Computed values

When the F_O substitutional defect in the TiN(001)/m-HfO2(010)/TiN(001) heterostructure with 3.7 O/nm² in excess (monoclinic HfO2 region, 10.0 Å away from the last atomic plane of the electrode at interface 1, bonded to 3×Hf, 9.4×10¹³ cm⁻²) is calculated with DFT-HSE06 (remark: one site in one model; includes a wider rearrangement of the stack; not checked against measurements), the formation energy at the electrode's Fermi level (against F2 molecules and O2 molecules) is 0.08 eV.